| formula | space group | method | calculated band gap [eV] |
|---|---|---|---|
| Fr2SbF8 | C2/m, no. 12 | hybrid DFT (HSE06) | 4.22 |
| Ca2BeMnO5 | Cmc2_1, no. 36 | hybrid DFT (HSE06) | 2.93 |